Simulation summary

| Formula | Space group | System | Method | Result |
|---|---|---|---|---|
| SrLaZn2Si2 | P-3m1, no. 164 | under biaxial strain of +2.25% in the (0001) plane | SG4 | electronic density of states near the Fermi level (within about 0.2 eV) 0.427 states/eV per atom; E(ε) − E(0) 9.950 meV atom⁻¹; mean in-plane normal stress in the tension-positive convention 3.128 GPa |
| Fe4Pt3Ni | C2/m, no. 12 | - | DFT-r2SCAN | electronic density of states near the Fermi level (within about 0.2 eV) 0.571 states/eV per atom; spin polarisation in the vicinity of the Fermi level -57.67 %; maximum local spin moment 3.264 μB |
| Pd2PtC2 | C2, no. 5 | under biaxial strain of -1.5% in the (010) plane | DFT-HSE06 | electronic density of states near the Fermi level (within about 0.2 eV) 0.296 states/eV per atom; E(ε) − E(0) 3.159 meV atom⁻¹; mean in-plane normal stress in the tension-positive convention -2.936 GPa |
| YCo | Cmcm, no. 63 | ε_[100] = -1%, uniaxial | DFT-HSE06 | electronic density of states near the Fermi level (within about 0.2 eV) 0.469 states/eV per atom; average Fermi velocity 4.259 10⁵ m/s |